First-principles data

When the gas-phase dissociation GeCl3(OiPr)⁻ → GeCl2(OiPr)⁻ + Cl is calculated with ωB97M-V//ωB97X-D3(BJ) (remark: not checked against measurements), the dissociation energy at 0 K is 1.92 eV.